We ran r²SCAN on Al substituting for Mo at the (112)[1-10] symmetric tilt grain boundary in C11b MoSi2 (1.22 solute atoms per nm²) (remark: not checked against measurements) and found that its minimum E$_{seg}$ with respect to an equivalent bulk MoSi$_2$ site (negative if bound) is -1.52 eV.